{"compound": "Zr4CoSi4", "space_group": "C2/m", "method": "PBEsol", "formation energy per atom [eV per atom]": -1.00}
{"compound": "C14H14F2N2OZn", "space_group": "P-1", "method": "r²SCAN+D3(BJ)-ATM", "remark": "doubtful", "harmonic mean of the directional hole effective masses [m0]": 1.890}